Compound & Case & Functional & Remark & A_iso(¹³C) [MHz] & ¹³C anisotropic hyperfine parameter b (A∥ = a + 2b) [MHz] \\
\hline
4H-SiC & Zn_Si defect, 4H polytype, charge -1, spin 1/2, on the hexagonal site of Si, about Cs symmetry, nucleus: C with 3 Si at 1.85 to 1.86 Å and 1 Zn at 2.17 Å, with the most spin & r²SCAN on HSE06 geometries & in a test radical the isotropic part was over 25% off the all-electron value & 78.3 & 43.5 \\